Computed values

Compound & Symmetry & System & Theory & Remark & Isotropic ¹³C hyperfine coupling a [MHz] & Axial ¹³C hyperfine coupling b (A∥ = a + 2b) [MHz] & Net spin on the atom (in its Voronoi cell) [electrons] & Net s spin on the atom (in its PAW sphere) [electrons] & Net p spin on the atom (in its PAW sphere) [electrons] \\
\hline
4H-SiC & P63mc & Fe on Si's site, 4H polytype, charge -2, spin 2, on the hexagonal site of Si, about Cs symmetry, nucleus: C with 3 Si at 1.82 Å and 1 Fe at 2.04 Å, 2.04 Å from the atom with the most spin, mean of 2 alike & HSE & sensitive to the k-mesh & -3.50 & 1.47 & 0.042 & -0.002 & 0.005 \\